[r²SCAN] Rh6PdCu (space group C2/m): lattice parameter a = 8.480 Å, cell parameter along the b axis = 11.38 Å, cell parameter along the c axis = 7.579 Å, crystal density = 11.99 g/cm3, mean nearest-neighbor separation = 2.647 Å, ∠(a, c) of the conventional cell = 116.6 degrees